Formula, Symmetry, Theory, Result
Ba4N2HBr, R-3m, HSE, calculated E_gap 1.99 eV
Cd5SSe4, R3m, DFT-LDA, θD from the mean sound velocity 193.8 K
MgCd2Hg2Te5, Imm2, r²SCAN, atomic volume 35.0 A^3/atom
Pb₄SnSe₃Te₂, R3m, HSE, atomic volume 31.0 A^3/atom